First-principles data

| formula | system | functional | remark | increase in s-electron count within the atomic sphere relative to the same atom without the defect |
|---|---|---|---|---|
| amorphous form of InGaZnO4 | In atom (with a share of the trapped electrons; neighbours O at 2.12, 2.15 and 2.19 Å; nearest metal Zn at 2.63 Å; 3.6 Å from the defect) at interstitial H (charge -1; as a hydroxyl; nearest metals Ga at 2.2 Å, Zn at 2.4 Å, Ga at 2.4 Å, In at 2.9 Å and Ga at 3.0 Å) | DFT-r2SCAN | a learned potential made the glass; metals trap two of the electrons, and in HSE06 such forms are almost never as stable as charge +1; includes a lasting rearrangement of the glass | 0.18 |
| amorphous mixed oxide of indium, gallium and zinc in the atomic proportions 10:1:1 | In atom (with a share of the trapped electrons; neighbours O at 2.07, 2.13 and 2.13 Å; H at 2.34 Å; nearest metal In at 2.97 Å; 1.66 Å from the defect) at an O vacancy holding one H (charge -1; as H on metal; the missing O was bonded to 3 In and 1 Zn; nearest metals In at 1.7 Å, In at 2.0 Å, In at 2.3 Å, In at 3.5 Å and In at 3.9 Å) | DFT-r2SCAN | a learned potential made the glass; it may ionize in a larger cell; metals trap two of the electrons, and in HSE06 such forms are almost never as stable as charge +1 | 0.06 |